With PBEsol, we obtain for rhombohedral LiSbTe2(11-20) (R-3m, rhombohedral) (film 8.5 angstroms in thickness) a mean distance to the nearest neighbour of 2.780 Å, a distance between the film's outermost nuclei of 6.667 Å and a shortest distance between two atoms of 2.742 Å.

Calculations on hexagonal Ni2SbTe2 (P63/mmc, hexagonal) with LDA yield a density of states within about 0.4 eV of the Fermi level of 0.547 states/eV per atom.

Calculations on orthorhombic TaLaN2O(110) (Fmmm, orthorhombic) (film 5.6 angstroms in thickness) with PBEsol yield an electron affinity of 2.10 eV.

Calculations on the (100) surface of Sr2ZrTiO6 (I4/m) (5.6 Å film) with PBE yield an electron affinity of 1.80 eV.

With PBE+D3(BJ), we obtain for the (100) surface of Au9HgSn2 (C2) (8.7 Å film) a density of states within about 0.2 eV of the Fermi level of 0.318 states/eV per atom.

With BLYP, we obtain for a B substitutional on C (B(C)) (site 2 of 3) in monoclinic Zr2Hf4C3N3 (Cm, monoclinic) (x_B = 8.33%) a density of states within about 0.4 eV of the Fermi level of 0.217 states/eV per atom.

With PW91, we obtain for the (001) surface of Nb3N5 (Cmcm) (10.3 Å film) a calculated smallest direct gap of 0.956 eV.

With PBEsol, we obtain for a Sb substitutional on As (Sb(As)) in tetragonal Sr4As2O (I4/mmm, tetragonal) (1/10 substitution) a calculated widest gap near the Fermi level of 1.081 eV and a calculated gap between filled and empty levels of 1.081 eV.